Na4SSe in Amm2, no. 38 by r2SCAN+D3(BJ) → energy of formation -1.23 eV/atom